| Compound | Space group | Case | Functional | Remark | Result |
|---|---|---|---|---|---|
| interstitial C at the interfaces of SiO2 with both polar surfaces of 4H-SiC | - | 4.2 Å into 4H-SiC from interface 1 (Si-face (0001), SiO2/4H-SiC), 1 C + 2 Si bonds at q = +2, 1 C + 3 Si bonds at q = -2 | TASK | one site in one model; a lower state of another sort isn't counted; the same calculation in HSE06 missed its lab check | thermodynamic transition level ε(+2/+1) relative to the 4H-SiC valence band maximum 0.56 eV; thermodynamic transition level ε(+1/0) relative to the 4H-SiC valence band maximum 1.35 eV |
| unsupported 5-cation-layer ZrO2 (111) slab cleaved from the monoclinic P21/c phase | - | surface oxygen replaced by chlorine (2 Cl per O), 1 O exchanged per side per 49 Å² | r²SCAN+rVV10 | not checked against measurements | effective CN in cation plane 1, counted from the surface of higher vacuum energy 5.8; effective CN in cation plane 2, counted from the surface of higher vacuum energy 6.6; effective CN in cation plane 3, counted from the surface of higher vacuum energy 6.7; effective CN in cation plane 4, counted from the surface of higher vacuum energy 6.7; effective CN in cation plane 5, counted from the surface of higher vacuum energy 5.9 |
| the gas-phase ion-pair formation e⁻ + TiFCl → TiCl⁺ + F⁻ + e⁻ | - | - | CCSD(T)//ωB97X-D3(BJ) | not checked against measurements | thermochemical reaction threshold ΔE(0 K) 10.21 eV |
| amorphous-phase InGaZnO4 | - | O atom (neighbours Ga at 1.83 Å (which has 4 O), Zn at 1.87 Å (4 O), Zn at 2.05 Å (5 O), Zn at 2.24 Å (5 O); 3.67 Å from the defect) at an O vacancy holding one H (charge -1; as H on metal; the missing O was bonded to 2 In and 1 Zn; nearest metals In at 2.0 Å, In at 2.1 Å, Zn at 2.4 Å, Ga at 2.8 Å and Ga at 2.9 Å) | r2SCAN meta-GGA | not checked against measurements; a learned potential made the glass; metals trap two of the electrons, and in HSE06 such forms are almost never as stable as charge +1; without the cell's charged background, about 0.2 eV higher per unit of positive charge; with the core hole its sign may differ | initial-state chemical shift of the O 1s binding energy from its mean in the defect-free film -0.18 eV; O 1s binding energy shift without final-state effects, relative to the same atom in the absence of the defect 0.32 eV |
| gas-phase reaction Si(OCH3)3(CH2CH2CH3) + SiH3OH → Si(OCH3)2(OSiH3)(CH2CH2CH3) + CH3OH | - | second reactant: a molecular model of a lone silanol, in its smallest model; surface modeled: silica | ωB97X-D3(BJ) | - | ΔS of reaction at 1 bar and 298 K -4.7 J/(mol K); ΔZPVE from reactants to products 1.9 kJ mol⁻¹ |
| amorphous MoO3 with an OH density of 4.1 nm⁻², as a model of native Mo oxide | - | reaction [C2H3O2]* + Hf(NMe2)4 → NMe2* + [C2H3O2]Hf(NMe2)3* (Hf(NMe2)4 = tetrakis(dimethylamido)hafnium) at a full inhibitor layer of acetic acid (bound by AcOH + OH* → C2H3O2* + H2O; 4.1 per nm²), less one molecule per cell,, surface cell area 1.46 nm², p = 10 Pa | transition-state theory on rev-vdW-DF2//r²SCAN+rVV10 | not checked against measurements; a structure isn't fully relaxed; from a constrained structure, not a true saddle; its electronic state is in doubt; one patch of a glass that a learned potential made; the product can fall back, so it assumes a further step that takes 1 s; the reference layer relaxed to a lower form; with estimated vibrations | lg(r_net / s⁻¹) per site, competing pathways excluded, T = 150 °C 2.7; lg(r_net / s⁻¹) per site, competing pathways excluded, T = 250 °C -0.9; lg(r_net / s⁻¹) per site, competing pathways excluded, T = 350 °C -3.4 |
| regular Si-Si bond with added H and OH near the interface of nitrided SiO2 on Si(001) | - | 1.2 Å from interface 1 on the Si side | r2SCAN meta-GGA | one site in one model; this method missed its lab check | equilibrium O-H bond length, charge state 0 0.964 Å; harmonic O-H bond-stretching frequency, q = 0 3767 cm⁻¹; anharmonic ν̃(O–H) stretch, charge state 0 3595 cm⁻¹; harmonic O-D stretching-mode wavenumber in the 0 charge state 2742 cm⁻¹; anharmonic ν(O-D), q = 0 2651 cm⁻¹ |
| bare W(110) surface | - | reaction MoO2Cl2 → MoOCl2* + O* at a full inhibitor layer of pyridine (bound by pyridine → C5H4N* + ½ H2; 4.7 per nm²), 1.48 nm² supercell | r²SCAN+rVV10 | not checked against measurements; the inhibitors move aside, over an unknown barrier; the top may be a constrained point on the way into the layer | apparent activation energy relative to the separated reactants -0.76 eV; shift of the transition-state energy by the inhibitor, inhibited less uninhibited surface, each at its best site 4.27 eV |
| 4H-SiC | P63mc | Be on C's site, in its lowest form at each charge | DD-r²SCAN | not checked against measurements | lowest eigenvalue of the elastic dipole tensor in charge state -1, with the Fermi level at the VBM (positive for lattice expansion) 6.4 eV; intermediate principal value of the elastic dipole tensor (positive = expansive) for charge state -1, Fermi level at the VBM 16.1 eV; P_max(q = -1, E_F = E_VBM), largest eigenvalue of the elastic dipole tensor (positive = expansion) 20.7 eV |
| N2 adsorbed on the Ru(0001) surface precovered with 11.8 × 10^14 F atoms/cm² | - | surface cell area 1.02 nm² | r²SCAN+rVV10//rev-vdW-DF2 | the same calculation in rev-vdW-DF2 missed its lab check on clean surfaces | ΔE_ads (negative for stable adsorption) -0.36 eV; coverage-induced change in adsorption energy from the clean surface (positive if weaker) 0.48 eV |
| scandium trialuminide | Pm-3m, cubic | migration of the B interstitial, at the top of the highest barrier on the 3D diffusion pathway, 4 Al and 2 Sc neighboring B | r2SCAN meta-GGA | - | lower B vibrational frequency ħω normal to the jump path in a rigid host lattice 52 meV; energy ħω of the higher of the two B modes transverse to the diffusion path (frozen lattice) 105 meV |
| Al(NMe2)3 adsorbed on Si0.5Ge0.5(100)-(2×1), with one H on each dimer atom | - | coverage 0.82 per nm², intact | RPBE-D3//r²SCAN+rVV10 | not checked against measurements; one random arrangement of the alloy; counts from the monomer, though the vapour can be largely dimers; at best metastable, as a reacted form is lower in r2SCAN+rVV10 | binding energy to the surface (negative if bound) -0.60 eV |
| gas-phase dissociative electron attachment e⁻ + MoCp2(OMe) → MoCp(OMe) + Cp⁻ | - | - | B2GP-PLYP-D3(BJ)//ωB97X-D3(BJ) | not checked against measurements | thermochemical reaction threshold ΔE(0 K) 1.55 eV |
| the reaction CCHCO* → CCHC* + O* on Ir(211) | - | - | rev-vdW-DF2 | - | d(C–O) at the transition state for the bond being cleaved 1.92 Å; abs(ν_imag) at the TS, rigid slab 401 cm⁻¹; net atomic Bader charges summed over the adsorbate in the transition state -1.21 e; ZPE difference between transition state and initial state -0.05 eV |
| amorphous SiO2 with 4.1 Si-CH3 groups/nm² | - | C atom (bonded to 3 H and C; one of 3 alike) of intact adsorbed AlEt3, adsorbed at an areal density of 0.69/nm² | r²SCAN on r²SCAN+rVV10 geometries | one small patch, and a learned potential made the glass; at best metastable, as a reacted form is lower | ground-state Bader charge of C -0.01 e; Bader charge on core-ionised C, counting the hole's positive charge -1.11 e; increase in the adsorbate's Bader electron population with the core hole (an overestimate of the charge transfer) 0.05; range (max − min) of C 1s shifts over like atoms in the initial-state approximation 0.07 eV |
| gamma-indium monoselenide | R3m, rhombohedral | C_{i} center | r²SCAN+rVV10 | - | net atomic charge of C from Bader analysis, defect charge state +1 -0.92 e; net atomic charge of C from Bader analysis, defect charge state 0 -1.12 e |
| Al adsorbed on free-standing single-layer 2H-MoTe2 | - | - | dielectric-dependent range-separated hybrid r²SCAN | the defect holds the carrier little better than the perfect sheet does; such values missed their lab check | E(-/0) - E_VBM 1.72 eV; E_CBM - E(-/0) 0.18 eV; defect level ε(0/-1) with respect to the vacuum level -3.68 eV |
| HfO2:Si (polar orthorhombic, Pca2_1) with Si on 3.12% of cation sites and 1.56% of O sites vacant, the vacancies uncompensated | - | zero stress, one Hf31SiO63 special quasirandom structure (SQS) | r2SCAN meta-GGA | not checked against measurements | mean static dielectric constant at fixed strain 22.4; tr(ε_∞)/3 4.84; static dielectric tensor component ε_11 at fixed strain, with 1 along the long axis a 19.5; κ along b (static, fixed strain) 24.9; ε_33^S (static, polar axis c) 22.7 |
| tetragonal (P42/nmc) ZrO2:Sc with Sc at a cation-site fraction of 6.25% and compensating V_O at an O-site fraction of 1.56% | - | Zr30Sc2O63 SQS supercell, one configuration, matched to the polar phase's (111) plane at -3% biaxial strain, own lowest-energy orientation | DFT-LDA | the same calculation in r2SCAN+rVV10 missed its lab check; the tetragonal cell is distorted, and is tetragonal only on average | energy above the polar Pca2_1 film -59.0 meV per formula unit |
| gaseous BMe3⁺ | - | doublet, cation of: trimethylborane | ωB97X-D3(BJ) | - | Hirshfeld partial charge on boron 0.32 e; min. Hirshfeld charge per Me ligand 0.11 e; maximum Hirshfeld charge on a single methyl ligand 0.28 e; net Hirshfeld spin population at the B site 0.19; min. Hirshfeld spin pop., single CH3 ligand 0.03; highest Hirshfeld spin density on any one methyl ligand 0.39 |
| HCOOH adsorbed on bare Ge(100), with buckled dimers (p(2×2)) | - | coverage 0.78 per nm², intact | HSE06-D3//r²SCAN+rVV10 | the same calculation in r2SCAN+rVV10 missed its lab check | binding energy to the surface (negative if bound) -0.83 eV |
| β-ZrF4(100) | - | ligand transfer F* + AlCl3 → Cl* + AlFCl2, which hands Cl to a top Zr atom (originally bonded to 6 F), 1.54 nm² cell | rev-vdW-DF2//r²SCAN+rVV10 | not checked against measurements | E_ads before reaction (negative = bound) -1.32 eV; ΔE_rxn (separated reactants → separated products) 0.03 eV; reaction energy with products still adsorbed, relative to the separated reactants -1.40 eV; desorption energy of the volatile product 1.43 eV |
| diamond cubic Si | Fd-3m | interstitial Mn, charge 0, spin 3/2, about C3v symmetry, nucleus: Si with 4 Si at 2.34 to 2.40 Å and 1 Mn at 2.78 Å, 2.78 Å from the atom with the most spin, mean of 3 alike | r²SCAN on HSE06 geometries | - | Voronoi atomic spin population ρ -0.035 electrons |
| gas-phase dissociative ionization e⁻ + SiMe2(iBu) → SiMe(iBu) + CH3⁺ + 2 e⁻ | - | - | ωB97M-V//ωB97X-D3(BJ) | not checked against measurements | thermochemical reaction threshold ΔE(0 K) 12.30 eV |